Calculated properties

amorphous InGaZnO4 cooled from the melt at 270 K/ps, Zn atom (bonded to 5 O; to 4 O without the defect; 2.40 Å from the defect) at interstitial H (charge -1; as a hydroxyl; nearest metals Zn at 2.4 Å, Zn at 2.5 Å, In at 2.7 Å, In at 2.8 Å and Ga at 3.2 Å) by HSE06 on r²SCAN geometries (remark: such values missed their lab check; a learned potential made the glass; metals trap two of the electrons, and in HSE06 such forms are almost never as stable as charge +1) -> quadrupole coupling C_Q of ⁶⁷Zn 19.3 MHz